At the HSE06, on the structure from r²SCAN level, Li2MgGeO4 [P2/c] shows a HSE06 electronic dielectric constant of 3.21.
According to HSE06, on the structure from r²SCAN, BAsO3 [Cc] has a HSE06 electronic dielectric constant of 2.86.
According to HSE06, on the structure from r²SCAN, Rb2TiO3 [Cmcm] has a HSE06 electronic dielectric constant of 3.09.
At the HSE06, on the structure from r²SCAN level, CdZn(SCN)4 [I-4] shows a HSE06 electronic dielectric constant of 3.09.